First-principles data

La4Zn4AlIn3 (space group Pm) was studied in DFT-r2SCAN, where its formation energy from the elements equals -0.54 eV/atom. Within DFT-HSE06, Sb substituting for P in EuAgP (space group P63/mmc) (1 in 8) is found to have a DOS near E_F (about ±0.4 eV) of 0.038 states/eV per atom, a spin polarization near E_F of 88.34 %, a net spin magnetization integrated over the cell of 56 Bohr magnetons and a maximum spin magnetic moment on a single atom of 6.954 Bohr magnetons. Within BEEF-vdW, Cs2MgSn (space group Cmcm) is found to have a bulk modulus of 9 GPa. Within DFT-PBEsol, substitutional chlorine on the boron site in IrB (space group No. 187) (1 in 18) is found to have a DOS near E_F (about ±0.4 eV) of 0.331 states/eV per atom. Within BEEF-vdW, Co2Ge3 (space group No. 15) is found to have a DOS near E_F (about ±0.2 eV) of 0.481 states/eV per atom. the InNi2Np2(100) surface (space group No. 127) (7.0 Å film) was studied in DFT-PBEsol (remark: not the ground state), where its surface formation energy equals 1.61 J m-2. Within r2SCAN+rVV10, substitutional bismuth on the selenium site (site 1 of 4) in CrW2Se4Te2 (space group No. 156) (1 in 16) is found to have a lattice parameter a of 3.386 Å, a c of 21.06 Å and a mean dopant–neighbour distance over the 3 closest atoms of 2.847 Å. the Ga2IrZr(110) surface (space group No. 63) (7.7 Å film) was studied in r2SCAN+rVV10, where its surface formation energy equals 2.34 J m-2. A neutral native zinc interstitial in AlZnCa6 (space group No. 12) (32-atom cell, from the pure elements) was studied in DFT (LDA) (remark: doubtful: it includes the strain energy of another functional's geometry), where its energy of formation equals -0.14 eV. Within DFT-HSE06, Al3Ga2BAs6 (space group No. 6) is found to have a calculated largest spacing between adjacent energy levels near the Fermi level of 1.317 eV and a calculated gap between the highest occupied and lowest unoccupied levels of 1.317 eV. ZrCs2Cl4Br2 (space group No. 12) was studied in HSEsol (remark: doubtful), where its direction-averaged hole mass m_h (harmonic mean) equals 3.123 mₑ. Pd3Mg2Si (space group No. 166) was studied in SCAN+rVV10, where its DOS near E_F (about ±0.4 eV) equals 0.250 states/eV per atom. Within BLYP, the InBa2O4(001) surface (space group No. 139) (19.8 Å film) (remark: doubtful: it includes the strain energy of another functional's geometry) is found to have a surface formation energy of 0.40 J m-2. the WNiCa2O6(010) surface (space group No. 14) (8.3 Å film) was studied in DFT-HSE06, where its surface formation energy equals 1.35 J m-2. the RhAsS(001) surface (space group No. 198) (8.6 Å film) was studied in r2SCAN+D3(BJ), where its surface formation energy equals 1.54 J m-2. Within DFT-r2SCAN, substitutional tantalum on the calcium site in Ga4CaO7 (space group No. 15) (1 in 4) (remark: doubtful: the moment doesn't fit the electron count, so bands are partly filled on this k-mesh) is found to have a net spin magnetization integrated over the cell of 2.037 Bohr magnetons and a maximum spin magnetic moment on a single atom of 1.014 Bohr magnetons.